First-principles data

crystal & space group & theory & remark & energy of mixing from CuGeO3 and CuSnO3 in the Pmma structure [meV/atom] \\
\hline
Cu₂SnGeO₆ & Pmm2 & HSE06+D3(BJ) & not the ground state; doubtful: the cell and its end members may not have kept one structure & 27.80 \\